Compound; Case; Method; Remark; Result
amorphous indium zinc oxide with an atomic In:Zn ratio of 1:1; "O atom (bonded to 2 In and 2 Zn; 2.74 Å from the defect) at interstitial H (charge +1; as a hydroxyl; nearest metals In at 2.3 Å, Zn at 2.5 Å, In at 2.6 Å, In at 2.6 Å and In at 2.9 Å)"; HSE06 on r2SCAN geometries; "such values missed their lab check; a learned potential made the glass"; oxygen-17 quadrupolar coupling C_Q -1.11 MHz
amorphous indium gallium zinc oxide with an atomic ratio of In:Ga:Zn = 1:3:2; "O atom (bonded to 1 In, 2 Ga and 1 Zn; 3.31 Å from the defect) at an O vacancy holding one H (charge -1; as H on metal; the missing O was bonded to 2 Ga and 1 Zn; nearest metals Zn at 1.2 Å, Ga at 1.8 Å, Ga at 2.2 Å, Zn at 3.1 Å and Zn at 3.6 Å)"; HSE06 on r2SCAN geometries; "such values missed their lab check; a learned potential made the glass; metals trap two of the electrons, and in HSE06 such forms are almost never as stable as charge +1; includes a lasting rearrangement of the glass"; oxygen-17 quadrupolar coupling C_Q 2.97 MHz
amorphous indium gallium oxide with an atomic In:Ga ratio of 3:1; O atom (bonded to 2 In and 1 Ga at 1.84 to 2.38 Å), defect-free, melt-quenched sample 1; r2SCAN meta-GGA; "such values missed their lab check; a learned potential made the glass"; "oxygen-17 quadrupolar coupling C_Q 5.21 MHz; asymmetry η_Q of the quadrupole coupling tensor 0.23"
amorphous In-Ga-Zn oxide (In:Ga:Zn = 5:1:6); O atom (bonded to 3 In and 1 Zn at 1.99 to 2.28 Å), defect-free, quenched sample 1; r2SCAN with semicore states; "such values missed their lab check; a learned potential made the glass"; oxygen-17 quadrupolar coupling C_Q 2.53 MHz
amorphous indium gallium zinc oxide with an atomic ratio of In:Ga:Zn = 2:1:1; O atom (bonded to 3 In and 1 Zn at 1.97 to 2.34 Å), defect-free, melt-quenched sample 3; r2SCAN meta-GGA; "such values missed their lab check; a learned potential made the glass"; "oxygen-17 quadrupolar coupling C_Q -2.03 MHz; asymmetry η_Q of the quadrupole coupling tensor 0.54"
a-InGaZnO₄ (cooling rate 3 K/ps); "O atom (bonded to 2 In and 1 Zn; 3.75 Å from the defect) at interstitial H (charge -1; as H on metal; nearest metals Zn at 1.8 Å, Zn at 2.0 Å, Ga at 2.0 Å, Ga at 2.8 Å and Zn at 3.1 Å)"; LAK on r2SCAN geometries; "such values missed their lab check; a learned potential made the glass; usually not the lowest form at this charge"; oxygen-17 quadrupolar coupling C_Q 4.86 MHz
amorphous indium gallium zinc oxide with an atomic ratio of In:Ga:Zn = 1:1:2; "O atom (of a hydroxyl; neighbours Ga at 1.87 Å (which has 4 O), Zn at 1.93 Å (4 O); H at 1.012 Å; 1.01 Å from the defect) at interstitial H (charge +1; as a hydroxyl; nearest metals Zn at 2.3 Å, Ga at 2.4 Å, Ga at 2.7 Å, Zn at 2.9 Å and Zn at 3.1 Å)"; LAK on r2SCAN geometries; "such values missed their lab check; a learned potential made the glass; includes a lasting rearrangement of the glass; the sign means little, as η is near 1"; "oxygen-17 quadrupolar coupling C_Q 4.71 MHz; asymmetry η_Q of the quadrupole coupling tensor 0.91"
amorphous In-Ga oxide (In:Ga = 1:1); O atom (bonded to 2 In and 2 Ga at 1.85 to 2.35 Å), defect-free, quenched sample 2; r2SCAN with semicore states; "such values missed their lab check; a learned potential made the glass"; oxygen-17 quadrupolar coupling C_Q -2.04 MHz
amorphous gallium zinc oxide with an atomic Ga:Zn ratio of 2:1; "O atom (bonded to 3 Ga and 1 Zn; 3.72 Å from the defect) at interstitial H (charge -1; as a hydroxyl; nearest metals Zn at 2.6 Å, Zn at 2.6 Å, Zn at 2.6 Å, Zn at 2.7 Å and Zn at 2.7 Å)"; LAK on r2SCAN geometries; "such values missed their lab check; a learned potential made the glass; metals trap two of the electrons, and in HSE06 such forms are almost never as stable as charge +1; includes a lasting rearrangement of the glass"; oxygen-17 quadrupolar coupling C_Q -1.82 MHz
amorphous indium gallium zinc oxide with an atomic ratio of In:Ga:Zn = 1:3:6; O atom (bonded to 2 Ga and 1 Zn at 1.86 to 1.98 Å), defect-free, melt-quenched sample 4; r2SCAN with semicore states; "such values missed their lab check; a learned potential made the glass"; oxygen-17 quadrupolar coupling C_Q 5.01 MHz
amorphous indium gallium zinc oxide with an atomic ratio of In:Ga:Zn = 3:1:2; "O atom (bonded to 4 In; 3.40 Å from the defect) at an O vacancy (charge 0; the missing O was bonded to 3 In; nearest metals In at 1.8 Å, In at 1.8 Å, In at 2.1 Å, Ga at 3.6 Å and Zn at 3.7 Å)"; r2SCAN meta-GGA; "such values missed their lab check; a learned potential made the glass"; "oxygen-17 quadrupolar coupling C_Q 3.39 MHz; asymmetry η_Q of the quadrupole coupling tensor 0.49"
amorphous form of Ga₂O₃; O atom (bonded to 3 Ga at 1.84 to 1.94 Å), defect-free, melt-quenched sample 3; r2SCAN meta-GGA; "such values missed their lab check; a learned potential made the glass"; "oxygen-17 quadrupolar coupling C_Q 4.03 MHz; asymmetry η_Q of the quadrupole coupling tensor 0.10"
amorphous indium zinc oxide with an atomic In:Zn ratio of 1:3; O atom (bonded to 1 In and 3 Zn at 1.96 to 2.23 Å), defect-free, melt-quenched sample 4; HSE06 on r2SCAN geometries; "such values missed their lab check; a learned potential made the glass"; oxygen-17 quadrupolar coupling C_Q -1.67 MHz
amorphous indium gallium zinc oxide with an atomic ratio of In:Ga:Zn = 4:2:3; O atom (bonded to 1 In, 1 Ga and 1 Zn at 1.82 to 2.07 Å), defect-free, melt-quenched sample 3; LAK on r2SCAN geometries; "such values missed their lab check; a learned potential made the glass"; oxygen-17 quadrupolar coupling C_Q 3.90 MHz
amorphous indium gallium zinc oxide with an atomic ratio of In:Ga:Zn = 2:1:3; "O atom (bonded to 1 Ga and 3 Zn; 3.37 Å from the defect) at interstitial H (charge +1; as a hydroxyl; nearest metals Zn at 2.5 Å, Zn at 2.5 Å, In at 2.7 Å, Zn at 2.7 Å and In at 3.0 Å)"; LAK on r2SCAN geometries; "such values missed their lab check; a learned potential made the glass; the sign means little, as η is near 1"; oxygen-17 quadrupolar coupling C_Q -2.03 MHz
amorphous In-Ga-Zn oxide (In:Ga:Zn = 10:1:1); "O atom (bonded to 2 In and 1 Ga; 2.92 Å from the defect) at an O vacancy holding one H (charge +1; as H on metal; the missing O was bonded to 3 In; nearest metals In at 1.8 Å, In at 2.2 Å, In at 2.3 Å, In at 3.2 Å and In at 3.6 Å)"; LAK on r2SCAN geometries; "such values missed their lab check; a learned potential made the glass"; oxygen-17 quadrupolar coupling C_Q 4.57 MHz
amorphous In-Ga-Zn oxide (In:Ga:Zn = 1:1:4); "O atom (neighbours Ga at 1.89 Å (which has 4 O), Zn at 1.91 Å (4 O), In at 2.13 Å (5 O); 2.3 Å from the defect) at an O vacancy (charge +2; the missing O was bonded to 1 In, 1 Ga and 1 Zn; nearest metals In at 2.3 Å, Zn at 2.5 Å, Ga at 2.7 Å, In at 3.4 Å and In at 3.5 Å)"; LAK on r2SCAN geometries; "such values missed their lab check; a learned potential made the glass"; "oxygen-17 quadrupolar coupling C_Q 4.80 MHz; asymmetry η_Q of the quadrupole coupling tensor 0.69"
amorphous In-Ga oxide (In:Ga = 1:2); "O atom (bonded to 1 In and 2 Ga; 3.78 Å from the defect) at interstitial H (charge -1; as a hydroxyl; nearest metals Ga at 2.5 Å, In at 2.6 Å, Ga at 2.6 Å, In at 2.8 Å and Ga at 2.9 Å)"; LAK on r2SCAN geometries; "such values missed their lab check; a learned potential made the glass; metals trap two of the electrons, and in HSE06 such forms are almost never as stable as charge +1; includes a lasting rearrangement of the glass"; oxygen-17 quadrupolar coupling C_Q 5.91 MHz
amorphous indium zinc oxide with an atomic In:Zn ratio of 1:2; "O atom (bonded to 1 In and 3 Zn; 3.41 Å from the defect) at interstitial H (charge +1; as a hydroxyl; nearest metals Zn at 2.4 Å, Zn at 2.6 Å, Zn at 2.6 Å, In at 2.7 Å and Zn at 2.8 Å)"; LAK on r2SCAN geometries; "such values missed their lab check; a learned potential made the glass"; oxygen-17 quadrupolar coupling C_Q -1.31 MHz
amorphous form of In₂O₃; "O atom (bonded to 3 In; to 4 In without the defect; 3.31 Å from the defect) at an O vacancy holding one H (charge +1; as H on metal; the missing O was bonded to 4 In; nearest metals In at 2.0 Å, In at 2.5 Å, In at 2.6 Å, In at 3.0 Å and In at 3.7 Å)"; LAK on r2SCAN geometries; "such values missed their lab check; a learned potential made the glass"; oxygen-17 quadrupolar coupling C_Q 3.22 MHz
amorphous In-Ga-Zn oxide (In:Ga:Zn = 2:2:1); "O atom (of a hydroxyl; neighbours Zn at 1.99 Å (which has 4 O), In at 2.26 Å (6 O), In at 2.47 Å (4 O); H at 0.969 Å; 0.97 Å from the defect) at interstitial H (charge -1; as a hydroxyl; nearest metals Zn at 2.2 Å, In at 2.5 Å, In at 2.6 Å, Ga at 2.7 Å and Zn at 2.7 Å)"; LAK on r2SCAN geometries; "such values missed their lab check; a learned potential made the glass; metals trap two of the electrons, and in HSE06 such forms are almost never as stable as charge +1; includes a lasting rearrangement of the glass"; "oxygen-17 quadrupolar coupling C_Q -6.67 MHz; asymmetry η_Q of the quadrupole coupling tensor 0.47"
amorphous In-Ga-Zn oxide (In:Ga:Zn = 1:2:1); O atom (bonded to 3 In and 1 Ga at 1.89 to 2.47 Å), defect-free, quenched sample 4; r2SCAN with semicore states; "such values missed their lab check; a learned potential made the glass; the sign means little, as η is near 1"; oxygen-17 quadrupolar coupling C_Q 2.93 MHz
amorphous indium gallium zinc oxide with an atomic ratio of In:Ga:Zn = 2:1:2; "O atom (bonded to 2 In and 2 Zn; to 1 In and 2 Zn without the defect; 2.83 Å from the defect) at an O vacancy holding one H (charge -1; as H on metal; the missing O was bonded to 2 In and 2 Zn; nearest metals In at 2.2 Å, In at 2.2 Å, Zn at 2.5 Å, Zn at 2.9 Å and Zn at 3.0 Å)"; HSE06 on r2SCAN geometries; "such values missed their lab check; a learned potential made the glass; it may ionize in a larger cell; metals trap two of the electrons, and in HSE06 such forms are almost never as stable as charge +1; includes a lasting rearrangement of the glass"; oxygen-17 quadrupolar coupling C_Q -1.96 MHz
amorphous gallium zinc oxide with an atomic Ga:Zn ratio of 5:1; "O atom (bonded to 3 Ga; 3.17 Å from the defect) at an O vacancy holding one H (charge -1; as H on metal; the missing O was bonded to 2 Ga and 2 Zn; nearest metals Ga at 1.4 Å, Ga at 1.7 Å, Ga at 2.1 Å, Ga at 3.0 Å and Ga at 3.6 Å)"; LAK on r2SCAN geometries; "such values missed their lab check; a learned potential made the glass; metals trap two of the electrons, and in HSE06 such forms are almost never as stable as charge +1"; oxygen-17 quadrupolar coupling C_Q 5.34 MHz